Calculated properties

Formula; Method; Remark; Activation barrier from the adsorbed reactant [eV]
*CHNHC → *CHNC + *H over Ru(10-11); optB88-vdW//rev-vdW-DF2; the same calculation in rev-vdW-DF2 missed its lab check; 1.13